PBEsol predicts that Mn2IrSi in F-43m, No. 216 has a compression modulus of 263 GPa.